Calculations on PbGeSTe (space group Cm) with DFT (PBEsol) yield an average of the 6 shortest interatomic distances from the Pb site of 3.075 Å.

Experiment gives BeTe (zinc blende, F-43m) a band gap of 2.8 eV (300 K, indirect, optical reflection). Calculations on BeTe (space group P-3m1) with DD-RSH-CAM yield a calculated Eg of 2.80 eV.

Calculations on AuCs2As (space group Cmcm) (biaxially strained by +0.75% in the (001) plane) with r2SCAN meta-GGA yield a lattice parameter a of 11.22 Å, a cell length b of 7.877 Å, a c-axis length of 6.745 Å, a D_calc of 5.992 g/cm³, an average nearest-neighbor distance ⟨dNN⟩ of 3.105 Å and a shortest Au–neighbor distance in the first coordination shell of 2.504 Å.

With LDA+U, we obtain for Cu2Sr3BaO4Se2 (space group I4mm) a near-Fermi-level density of states (DOS, window half-width ≈ 0.4 eV) of 0.343 states/eV per atom.

Calculations on LaTeF (space group R-3m) with r2SCAN meta-GGA yield a formation enthalpy of -2.94 eV atom⁻¹.

With HSE06 hybrid DFT, we obtain for IrB (space group Pnma) (remark: doubtful: it includes the strain energy of another functional's geometry) a formation enthalpy of -0.33 eV atom⁻¹.

With PET-MAD-S 1.6+D3(BJ) (machine-learned potential), we obtain for Bi3Al3CdZn2Te3 (space group Cm) a G_VRH of 21.20 GPa, a VRH-averaged elastic modulus E of 54.87 GPa, a highest Gamma-point phonon wavenumber of the calculated cell of 305.1 1/cm, an E_mix (ref. CdAlBiTe and ZnAlBiTe, both R3m) of -0.979 meV/atom, a Hill-averaged Poisson ratio of 0.294 and a polycrystalline longitudinal elastic wave velocity vl of 3.495 km/s.

Calculations on GaLaOSeS (space group P21/m) with r2SCAN+D3(BJ)-ATM yield a highest Gamma-point phonon wavenumber of the calculated cell of 686.9 1/cm and an E_mix (ref. LaGaOS2 and LaGaOSe2, both Pbcm) of 7.402 meV/atom.

With DFT (PBEsol), we obtain for NbScO4 (space group Cmc21) (biaxially strained by +2.4% in the (001) plane) a strain energy Es of 12.41 meV/atom and a mean biaxial stress (tension positive) of 6.405 GPa.

With r2SCAN+rVV10, we obtain for CoFeMoSi (space group F-43m) a formation enthalpy of -0.12 eV atom⁻¹.

With PET-MAD-S 1.6 (machine-learned potential), we obtain for Ba2NF (space group R-3m) (biaxially strained by +1.6% in the (0001) plane) a strain energy Es of 3.446 meV/atom and a mean biaxial stress (tension positive) of 1.488 GPa.

Calculations on Ga2Ni2LaMg (space group P-3m1) with GAM yield a near-Fermi-level density of states (DOS, window half-width ≈ 0.2 eV) of 0.765 states/eV per atom.

Calculations on Cd4S3Se (space group Cm) with DFT (PBEsol) yield an average volume per atom of 25.5 A^3/atom.

With r2SCAN meta-GGA, we obtain for Cs3SbS3 (space group R3m) (remark: doubtful) a harmonic average of the effective mass of holes over crystal directions of 2.747 m_0.

Calculations on AlBeSiPN2 (space group Cc) with PET-OMat-S+D3(BJ) (machine-learned potential) yield a bulk modulus B0 of 162 GPa.

With MACE-MPA-0 (machine-learned potential), we obtain for BaCu2Si (space group R-3m) (remark: without LO-TO splitting) a highest-frequency Γ mode without LO–TO splitting of 281 1/cm.

With DFT (PBEsol), we obtain for SnCdAg2Se4 (space group I-42m) an average volume per atom of 27.2 A^3/atom.

With PET-OMAD-S (machine-learned potential), we obtain for In2La3 (space group Immm) (biaxially strained by -3.6% in the (010) plane) a strain energy Es of 17.39 meV/atom and a mean biaxial stress (tension positive) of -2.539 GPa.

Calculations on PtRuCa2O6 (space group C2/m) with PBEsol+SOC yield a calculated Eg of 0.00 eV.

With HSE06 hybrid DFT, we obtain for CdSnSeTe (space group Pm) (keeping the SnGeSeTe lattice) a near-Fermi-level density of states (DOS, window half-width ≈ 0.2 eV) of 0.102 states/eV per atom.

With r2SCAN meta-GGA, we obtain for Ti2Ru3Bi2 (space group R3m) (on the lattice of Ti2Ru3Sb2) a minimum optical phonon frequency ω_min at the Γ point (imaginary modes negative) of 95.51 1/cm.

Calculations on GaZnAu2Pb (space group P3m1) with HSE03 yield an average volume per atom of 22.2 A^3/atom.

Calculations on In2Sb2TeSe5 (space group Pm) with BEEF-vdW yield an average volume per atom of 30.3 A^3/atom.

With r2SCAN meta-GGA, we obtain for Ru2AlCu (space group R-3m) a near-Fermi-level density of states (DOS, window half-width ≈ 0.2 eV) of 0.939 states/eV per atom and an average vF of 2.672 10⁵ m/s.